DFT results

With r²SCAN, we obtain for N on Ga's site in wurtzite GaN (P63mc) (charge +3, Cs symmetry, local vibrational mode: the 3rd highest of 6) a change in harmonic vibrational frequency on ¹⁵N labelling of the ¹⁴N atom of the defect of -3.7 cm^-1.
With r²SCAN, we obtain for H<sub>i</sub> in cubic scandium sesquioxide (charge -1, C3 symmetry, local vibrational mode: the 2nd highest of 2) a H→D isotope shift of the defect's harmonic vibrational frequency of -229.5 cm^-1 and a harmonic H/D frequency ratio with the defect's H replaced by D of 1.312.
With r²SCAN, we obtain for the Be<sub>In</sub>–O<sub>P</sub> pair in indium monophosphide (charge 0, C3v symmetry, local vibrational mode: the 2nd highest of 8, 2-fold degenerate) an isotopic shift in harmonic frequency when the defect's ¹⁶O is replaced by ¹⁸O of -21.5 cm^-1.
With r²SCAN, we obtain for the H<sub>i</sub>–H<sub>i</sub> pair in gallium(III) antimonide (charge 0, C1 but nearly Cs symmetry, local vibrational mode: the 4th highest of 4, mainly a rattling of the whole H2 molecule) an isotope shift of the harmonic frequency on replacing both H atoms of the defect with D of -167.3 cm^-1 and a harmonic H/D frequency ratio with both H atoms of the defect replaced by D of 1.405.
Calculations on the N<sub>Se</sub>–V<sub>Se</sub> pair in 2H-tungsten(IV) selenide (2H polytype, at the measured lattice, charge 0, C1 but nearly C3v symmetry, local vibrational mode: the 3rd highest of 3) with r²SCAN yield a change in harmonic vibrational frequency on ¹⁵N labelling of the ¹⁴N atom of the defect of -12.6 cm^-1.
Calculations on the Ge<sub>Zr</sub>–Si<sub>Zr</sub> pair in monoclinic zirconium(IV) oxide (P2<sub>1</sub>/c) (charge +1, C1 symmetry, local vibrational mode: the 2nd highest of 3, mainly a stretch of O-Si) with r²SCAN (remark: its lab check passed, but had no case like this) yield a change in harmonic wavenumber when the defect's silicon-28 atom is replaced by silicon-30 of -5.8 cm^-1 and a ¹⁶O → ¹⁸O isotope shift of the harmonic frequency for an O atom 1.64 Å from the defect Si atom of -32.7 cm^-1.
Calculations on the C<sub>As</sub>–Li<sub>i</sub> pair in gallium monoarsenide (charge 0, C3v symmetry, local vibrational mode: the 4th highest of 4) with r²SCAN yield a change in harmonic vibrational wavenumber on substituting ⁶Li for ⁷Li in the defect of 23.9 cm^-1.
With r²SCAN, we obtain for the Ga<sub>Al</sub>–H<sub>i</sub> pair in aluminium nitride (charge -1, Cs symmetry, local vibrational mode: the highest of 3) a H→D isotope shift of the defect's harmonic vibrational frequency of -479.5 cm^-1 and a harmonic H/D frequency ratio with the defect's H replaced by D of 1.391.
Calculations on the N<sub>S</sub>–Nb<sub>W</sub> pair in 2H-tungsten(IV) sulfide (2H polytype, at the measured lattice, charge 0, Cs symmetry, local vibrational mode: the 2nd highest of 5) with r²SCAN yield a change in harmonic vibrational frequency on ¹⁵N labelling of the ¹⁴N atom of the defect of -18.5 cm^-1.